Computed values

We ran DFT (r2SCAN) on In7NP6 [Cm] and found that its lattice constant a is 7.085 Å, its lattice constant b is 4.091 Å and its lattice constant c is 23.55 Å.
We ran SOGGA on the (11-20) surface of Ni2Sn [P63/mmc] (8.5 Å film) and found that its work function is 4.7 eV.